Calculations on GdTl3 (Pm-3m, no. 221) with DFT-r2SCAN yield a mean energy for a set of vacant lattice sites of 0.76 eV. Calculations on Sc2Si (I4/mcm) with DFT-r2SCAN yield a mean energy for a set of vacant lattice sites of 1.92 eV. With DFT-r2SCAN, we obtain for Ti2CuSi4 (Cmcm, no. 63) a mean energy for a set of vacant lattice sites of 1.41 eV. Calculations on Sc2MgAl5 (P4/mmm, no. 123) with DFT-r2SCAN yield a mean energy for a set of vacant lattice sites of 1.38 eV.